DFT results

bare TiN(100), tricarbonyl(trimethylenemethane)ruthenium adsorbed on a full inhibitor layer of benzoic acid (bound by PhCOOH → C7H5O2* + ½ H2; 5.6 per nm²), 1.78 nm² cell; r²SCAN+rVV10 (remark: not checked against measurements); energy change on adsorption of the intact molecule (negative if bound) -0.43 eV